First-principles data

- amorphous In-Zn oxide (In:Zn = 2:1), Zn atom (bonded to 4 O; 3.60 Å from the defect) at an O vacancy holding two H (charge +2; as one H on metal and a hydroxyl; the missing O was bonded to 2 In and 2 Zn; nearest metals Zn at 2.2 Å, In at 2.2 Å, Zn at 2.3 Å, In at 2.6 Å and In at 2.9 Å): r2SCAN (remark: such values missed their lab check; a learned potential made the glass; includes a lasting rearrangement of the glass) nuclear quadrupole coupling constant C_Q of ⁶⁷Zn 7.4 MHz, asymmetry parameter η of the electric field gradient tensor 0.60
- tetragonal TiO₂ in P4₂/mnm, rutile-type structure, in shear on (010) along [001], other stresses relaxed: r2SCAN (remark: past the first instability in r2SCAN) τ_true at shear strain γ = 24.5% 26.3 GPa, τ_true at shear strain γ = 28% 28.2 GPa, τ_true at shear strain γ = 31.5% 29.4 GPa, τ_true at shear strain γ = 33.4% 29.5 GPa, τ_true at shear strain γ = 35% 29.3 GPa, τ_true at shear strain γ = 36.8% 28.9 GPa
- elementary step SiHCl₃* → SiHCl₂* + Cl* on the Si-terminated (10-12) surface of TaSi₂ at a preadsorbed Si coverage of 11.8 nm⁻², 1.53 nm² cell: r²SCAN+rVV10//rev-vdW-DF2 (remark: the same calculation in rev-vdW-DF2 missed its lab check on clean surfaces' barriers) Ea from the adsorbed reactant 0.68 eV, ETS − E(separately adsorbed products) 1.85 eV, energy of the activated complex relative to the reactant in the gas phase 0.19 eV
- bare a-Al₂O₃, N atom (bonded to 2 C, and to Al of the surface) of intact adsorbed pyridine, coverage 0.90 per nm²: r²SCAN ΔSCF on r²SCAN+rVV10 geometries (remark: one small patch, and a learned potential made the glass; a bond of the surface opens; less sure, as electrons probably drifted into a level that the hole pulls down) N 1s binding energy (referenced to the vacuum level of the adsorbate-free surface, calibrated to one measured line) 406.75 eV
- SiH₂I₂(ads) → SiH₂I(ads) + I(ads) on tetragonal WSi₂(112) (Si termination, Si precoverage 14.5 nm⁻²), 1.24 nm² cell: harmonic transition-state theory on optB88-vdW//rev-vdW-DF2 (remark: the same calculation in rev-vdW-DF2 missed its lab check on clean surfaces' barriers; an adsorbed state may be short-lived; the barrier may be far too high, as the path may not begin at the reactant's lowest pose; the search may have missed a lower arrangement of the layer) log10 of the reverse rate constant in s⁻¹ at 300 °C, per site at unit coverages -2.0
- aqueous-phase attack of the HF₂⁻ ion that cleaves the Si–N bond of Si(OH)₃-NH₂ (a cluster representing silicon nitride), no further explicit waters, etchant at 1 mol/L, associative path: DLPNO-CCSD(T)/CBS//B3LYP-D4 plus ωB97M-V/SMD solvation (remark: this method missed its lab check; with so few waters the separated reactants lie too high, so the etchant seems too reactive) ΔG(separated reactants → reactant complex) at 25 °C -3.2 kJ mol⁻¹, G_rel of the 1st TS (forming Si–F bond, 25 °C, zero at separated reactants) 35.1 kJ mol⁻¹, free energy of intermediate 1 (adduct) at 25 °C with respect to the separated reactants 8.6 kJ mol⁻¹, Gibbs free energy of the second transition state (H transfer) relative to the separated reactants at 25 °C 41.0 kJ mol⁻¹, relative free energy at 25 °C of the adduct formed as the second intermediate, with the sum of the isolated reactants set to zero -17.4 kJ mol⁻¹, Gibbs free energy of TS3 (Si-N bond cleavage) relative to the separated reactants at 25 °C -7.2 kJ mol⁻¹
- a single Ag adatom at an A step (with a square microfacet) of Ni(111): RPBE (remark: the same calculation in r2SCAN+rVV10 missed its lab check on barriers) hopping activation energy on the upper side of the step, on the terrace 0.041 eV, hop barrier for an adatom attached at the step's foot, moving along the step 0.167 eV, step-descent barrier by hopping, from the upper step edge 0.327 eV, EES (hopping), descent saddle relative to terrace saddle 0.271 eV, downhill exchange barrier at the step, from the upper edge 0.767 eV, ΔEES for the exchange mechanism, ETS(descent) − ETS(terrace) 0.710 eV
- gaseous Zr2(C12H22N2Si2)2(NMe2)4, from the crystal with space group C2/c, 2 formula units per primitive cell: rev-vdW-DF2 electric dipole moment 0.00 D, mean distance between bonded zirconium and nitrogen atoms 2.182 Å, mean distance between bonded zirconium and carbon atoms 2.701 Å, mean d(Zr···Zr), bridged 3.600 Å
- C in Fd-3m, As on C's site next to Be on C's site, charge 0, spin 1/2, about C3v symmetry, nucleus: C with 3 C at 1.51 to 1.54 Å and 1 Be at 1.62 Å, 2.49 Å from the atom with the most spin, mean of 3 alike: r²SCAN on HSE06 geometries (remark: in a test radical the isotropic part was over 25% off the all-electron value) isotropic HFCC for ¹³C 37.6 MHz, b(¹³C) (where A∥ = a + 2b) 13.8 MHz
- gas-phase proton-transfer ligand exchange between CuI and (CH₃)₃CNH₂ forming Cu((CH₃)₃CNH) + HI: collision-limit rate theory on ωB97M-V//ωB97X-D3(BJ) (remark: this method missed its lab check on rates; no saddle was found, and the real rate may be far lower; the pair may be trapped as a complex) upper-bound log₁₀[k∞(100 °C)/(cm³ molec⁻¹ s⁻¹)] -35.1, upper-bound log₁₀[k∞(200 °C)/(cm³ molec⁻¹ s⁻¹)] -29.7, upper-bound log₁₀[k∞(300 °C)/(cm³ molec⁻¹ s⁻¹)] -26.2, upper-bound log₁₀[k∞(400 °C)/(cm³ molec⁻¹ s⁻¹)] -23.7
- Br-passivated 2×1 Si(100) surface with each dimer atom capped by a single Br, one impact of a neutral 75 eV Ar atom, incident along the normal, aimed at a point 0.1 Å from the highest atom, which is Br, on a line that passes 0.10 Å from Br 2.1 Å above the top and 0.70 Å from Si at the top, slab at 0 K: RPBE on r²SCAN geometries (remark: not checked against measurements; the slab is thin for this impact; not converged with the k-mesh; one trajectory, not a mean) net energy change of the relaxed slab plus any departed species at rest, relative to the pristine slab and the free projectile 15.34 eV
- O interstitial at the asymmetric Σ27 (1 -4 1)/(-11 -4 5) grain boundary in fcc Ir (35.4° misorientation), site ranked 2 of 123 from the most stable by a learned potential, 1.06 solute atoms per nm²: LAK + Landauer transport (remark: the same calculation in r2SCAN missed its lab check on pure metals' clean boundaries; the solute changed the boundary's structure) solute-induced increase in specific grain boundary resistance 0.032 fΩ m², areal resistance 0.681 fΩ m², mean electron reflectivity seen from the (1 -4 1) grain 58.1 %, mean electron reflectivity seen from the (-11 -4 5) grain 57.3 %, Landauer conductance per unit area 0.8474 ×10¹⁵ S/m²
- Mo3Al in Pm-3n, Ru migration by the vacancy mechanism, on Mo's site, paired with a vacancy of Mo: r2SCAN (remark: not checked against measurements; an upper bound; activation energies built on it missed their lab check) migration energy along [001] 3.41 eV, upper bound on the 3D migration barrier 3.52 eV, highest saddle-point energy for solute jumps, relative to the most stable solute–vacancy pair 3.19 eV
- GaN(0001), with three Cl for every four top Ga atoms, one impact of a neutral 35 eV Ar atom, incident along the normal, aimed at a point 0.1 Å from the highest atom, which is Cl, on a line that passes 0.13 Å from Cl 2.1 Å above the top and 0.40 Å from Ga at the top, slab at 0 K: PBEsol on r²SCAN geometries (remark: not checked against measurements; one trajectory, not a mean; too near zero to tell its sign) net energy change of the relaxed slab plus any departed species at rest, relative to the pristine slab and the free projectile 0.01 eV
- h-BN in P6₃/mmc, carbon-on-boron substitution complexed with a silicon-on-boron substitution, at the measured lattice, charge +1, spin 1/2, about C1 symmetry, nucleus: N with 2 B at 1.43 to 1.44 Å and 1 Si at 1.68 Å, 1.68 Å from the atom with the most spin: PBEsol on HSE06 geometries ¹⁴N isotropic hyperfine coupling constant 16.4 MHz, ¹⁴N anisotropic hyperfine constant b (A∥ = a + 2b) 3.59 MHz, e²Qq/h (¹⁴N) -1.24 MHz, N↑ − N↓ in the atom's Voronoi cell 0.067 electrons
- Hf(CH₃O)₄ + HI → Hf(CH₃O)₃I + CH₃OH (gas-phase protonolysis): r²SCAN-D4//ωB97X-D3(BJ) (remark: the same calculation in ωB97M-V missed its lab check on transition metals' reaction enthalpies) enthalpy change of the reaction at 298 K -26.8 kJ mol⁻¹
- β-Ga₂O₃, calcium-on-gallium substitution complexed with a chlorine-on-oxygen substitution, charge +2, spin 1, on the Ga site with 4 O at a mean 1.84 Å and the O site with 3 Ga at a mean 1.91 Å, about C1 symmetry, nucleus: O with 2 Ga at 1.89 to 2.00 Å and 1 Ca at 2.18 Å, with the most spin: r²SCAN on HSE06 geometries ¹⁷O NQCC -10.9 MHz, N↑ − N↓ in the atom's Voronoi cell 0.716 electrons
- SiO₂(101) (α-cristobalite, 4.9 single silanols/nm²), band of the O-H stretch of OH bonded to Hf (one mode per cell) at the reacting site after the step Hf-O-H* + AlMe3 → Hf-O-AlMe2* + CH4 (earlier: HfCl4 binds at O-H and loses Cl as HCl, then H2O replaces the grafted group's Cl with OH, releasing HCl (three times)), 1.6 nm² cell: PBEsol (remark: not checked against measurements; the product may have lower forms; rough, from few k-points) integrated IR absorption intensity per cell, summed over both in-plane polarisations 110 km/mol
- breaking of the Ta–O bond in the Ta₂O₅ model compound TaO(OH)₂-OTaO(OH)₂ by ethanoic acid under aqueous conditions, 3 further explicit waters, etchant at 1 mol/L, a path on which the metal first binds the new group: PBE0-D3(BJ)/SMD//B3LYP-D4 (remark: this method missed its lab check; the metal has fewer neighbors than in many solids, so may react far more easily than its film; the metal may hold too few waters; ωB97M-V's barriers on metals are below measured ones; forms with a further bridge, which can be much lower, were left out) free energy of activation ΔG_act (25 °C, max. rise from reactants or any prior minimum) 47.7 kJ mol⁻¹, lg(k/s⁻¹) per bond from Eyring theory at 25 °C and c(etchant) = 1 mol/L 4.4
- CH₃CH₂CH₂CH₂* → CH₃CH₂CHCH₂* + H* on Rh(100): optB88-vdW//rev-vdW-DF2 (remark: not checked against measurements) reaction energy for separately adsorbed reactants and products -0.40 eV
- a-GaZnO (Ga:Zn = 1:1), Zn atom (bonded to 4 O; to 3 O without the defect; 2.59 Å from the defect) at interstitial H (charge +1; as a hydroxyl; nearest metals Ga at 2.4 Å, Ga at 2.4 Å, Zn at 2.5 Å, Zn at 2.6 Å and Zn at 2.9 Å): r2SCAN (remark: not checked against measurements; a learned potential made the glass; without the cell's charged background, about 0.2 eV higher per unit of positive charge; with the core hole its sign may differ) Zn 1s BE shift (initial state only) vs. mean Zn BE of the defect-free film 0.58 eV, Zn 1s binding energy shift without final-state effects, relative to the same atom in the absence of the defect -0.05 eV
- CH₃CH₂I* → C₂H₅* + I* on Pt(111): r²SCAN+rVV10//rev-vdW-DF2 (remark: not checked against measurements) reaction energy for separately adsorbed reactants and products -1.41 eV
- reaction SiH3Cl* → SiH3* + Cl* on Si-terminated IrSi(011) (axes b < a < c) precovered with 4.4 PF3 per nm², 1.57 nm² cell: r²SCAN+rVV10//rev-vdW-DF2 (remark: the same calculation in rev-vdW-DF2 missed its lab check on clean surfaces' barriers; only an estimate, as no saddle converged) Ea from the adsorbed reactant 0.16 eV, energy of the activated complex relative to the reactant in the gas phase -0.17 eV
- amorphous InGaZnO_x (In/Ga/Zn molar ratio 2/1/2), In atom (bonded to 6 O; 3.78 Å from the defect) at an O vacancy holding one H (charge -1; as H on metal; the missing O was bonded to 3 In and 1 Ga; nearest metals Ga at 1.8 Å, In at 2.2 Å, In at 2.4 Å, In at 2.5 Å and Ga at 3.4 Å): r2SCAN (remark: not checked against measurements; a learned potential made the glass; it may ionize in a larger cell; metals trap two of the electrons, and in HSE06 such forms are almost never as stable as charge +1; without the cell's charged background, about 0.2 eV higher per unit of positive charge; with the core hole its sign may differ) In 1s BE shift (initial state only) vs. mean In BE of the defect-free film -0.01 eV, In 1s binding energy shift without final-state effects, relative to the same atom in the absence of the defect -0.08 eV